First-principles data

formula & space group & method & remark & highest zone-center phonon [cm⁻¹] \\
\hline
Ni$_{5}$Si$_{2}$ & Cccm & PBEsol & without LO-TO splitting & 421 \\
La$_{4}$In$_{3}$ & R-3 & PBEsol & without LO-TO splitting & 135 \\
MnFe$_{2}$Ni & P3m1 & PBEsol & without LO-TO splitting & 328 \\
YFe$_{4}$Sn$_{6}$ & I-42m & MACE-MPA-0 (machine-learned potential) & without LO-TO splitting & 229 \\
Nb2WMo8 & C2/m & MACE-MPA-0 (machine-learned potential) & without LO-TO splitting & 262 \\
BaMg$_{3}$Ga$_{2}$ & C2/m & PBEsol & without LO-TO splitting & 271 \\
HgZn$_{2}$S$_{3}$ & P3m1 & PET-OMat-S+D3(BJ) (machine-learned potential) & without LO-TO splitting & 338 \\
Y$_{2}$CrMoCSi$_{2}$ & Cm & PBEsol & without LO-TO splitting & 718 \\
CoCu$_{5}$Al & R3m & EAM (force field) & without LO-TO splitting & 280 \\
YRhNiB2C & I-4m2 & MACE-MPA-0 (machine-learned potential) & without LO-TO splitting & 1174 \\
Ba$_{2}$Cu$_{2}$O$_{3}$ & C2/m & MACE-MPA-0 (machine-learned potential) & without LO-TO splitting & 740 \\
FePt$_{2}$Ga & I4/mmm & r2SCAN & without LO-TO splitting & 228 \\
Ca$_{8}$PN$_{4}$ & F-43m & PET-OMat-S (machine-learned potential) & without LO-TO splitting & 462 \\
Mn4Co3Ni & P4/mmm & MACE-MPA-0 (machine-learned potential) & without LO-TO splitting & 259 \\
Ti$_{2}$NbRh$_{3}$ & P4/mmm & PET-MAD-S 1.6 (machine-learned potential) & without LO-TO splitting & 256 \\
CsAgTeCl6 & P312 & SevenNet-l3i5 (machine-learned potential) & without LO-TO splitting & 249 \\